At the r2SCAN level, YCo in Pm-3m shows a V/N of 19.5 Å^3/atom. According to r2SCAN, IrNiMn2 in I-4m2 has a V/N of 13.0 Å^3/atom.